Simulation summary

With r2SCAN, we obtain for an O vacancy with added NH near the interface of amorphous HfO2 on amorphous SiO2 (0.3 Å into the amorphous HfO2 from interface 1) (remark: one site in one model; the glass itself may hold the carrier; the same calculation in HSE06 missed its lab check) a thermodynamic transition level ε(+2/0) relative to the valence band maximum of amorphous HfO2 of 0.24 eV.

With r2SCAN, we obtain for interstitial-type H defect near the boundary of non-crystalline HfO2 on non-crystalline Al2O3 (depth of 5.8 Å in amorphous HfO2 from interface 1, 1 O neighbor(s) in charge state +1, 3 Hf neighbor(s) in charge state -1) (remark: one site in one model; a metastable level in HSE06; the H stays a proton, with its electrons on the stack's own atoms; its depth differs with its charge; the same calculation in HSE06 missed its lab check) a thermodynamic transition level ε(0/-1) relative to the valence band maximum of amorphous HfO2 of 2.61 eV.

With HSE06, we obtain for O vacancy close to the GaAs(110)/HfO2 interface (0.8 Å into the amorphous HfO2 from interface 1, the upper (110) face of GaAs against HfO2, at a site bonded to 1 Ga + 2 Hf) (remark: one site in one model; a metastable level; the glass itself may hold the carrier; not converged with the cell's size; this method missed its lab check) a thermodynamic transition level ε(-1/-2) relative to the valence band maximum of amorphous HfO2 of 4.52 eV and a trap level (-1/-2) below E_C of a-HfO2 of 1.03 eV.